Computed values

Within HSE06, an O vacancy with added N near the interface of amorphous SiO2 on amorphous InGaZnO4 (1.2 Å into the amorphous InGaZnO4 from interface 2) (remark: one site in one model; this method missed its lab check) is found to have an isotropic hyperfine coupling constant A_iso of the 14N nucleus with the most spin density, charge state +2 of 37.5 MHz.